Simulation summary

At the r2SCAN meta-GGA level, an O atom (bonded to 3 Ga at 1.84 to 1.91 Å) in amorphous Ga2O3 (defect-free, quenched sample 4) (remark: such values missed their lab check; a learned potential made the glass) shows a quadrupole coupling C_Q of ¹⁷O of 7.18 MHz and a field-gradient asymmetry η of 0.08.
At the r2SCAN meta-GGA level, an O atom (bonded to 1 In and 2 Zn; to 1 In and 3 Zn without the defect; 2.36 Å from the defect) at an O vacancy (charge +2; the missing O was bonded to 1 Ga and 3 Zn; nearest metals Zn at 2.1 Å, Zn at 2.1 Å, Ga at 2.1 Å, Zn at 2.3 Å and Ga at 3.1 Å) in non-crystalline InGaZnO4 (remark: such values missed their lab check; a learned potential made the glass) shows a quadrupole coupling C_Q of ¹⁷O of 2.91 MHz and a field-gradient asymmetry η of 0.71.